crystal	symmetry	functional	resistivity × MFP, worst axis [×10⁻¹⁶ Ω m²]	degree of spin polarization of the current [%]
Zr5VFe4	P4/mmm	r²SCAN	46.3	8
Ca3YTi4O12	Pm, no. 6	r2SCAN+U	51.2	100